Simulation summary

At the r²SCAN level, tetragonal Sr$_2$MgNi$_3$Sn$_4$ (P$\bar{4}$m2, #115) shows an electrons per atom (filled shells, Ni 3d) of 9.0, a band centre from the Fermi level (filled shells, Ni 3d) of -1.56 eV, an electrons per atom (filled shells, Sn 5s) of 1.6, a band centre from the Fermi level (filled shells, Sn 5s) of -7.45 eV, an electrons per atom (filled shells, Sn 5p) of 3.4 and a band centre from the Fermi level (filled shells, Sn 5p) of -2.46 eV. According to r²SCAN, orthorhombic HfAgAu$_2$ (Pmmn, #59) has an electrons per atom (filled shells, Hf 5d) of 3.2, a band centre from the Fermi level (filled shells, Hf 5d) of -3.03 eV, an electrons per atom (filled shells, Ag 4d) of 9.8, a band centre from the Fermi level (filled shells, Ag 4d) of -5.22 eV, an electrons per atom (filled shells, Au 5d) of 9.6 and a band centre from the Fermi level (filled shells, Au 5d) of -5.20 eV.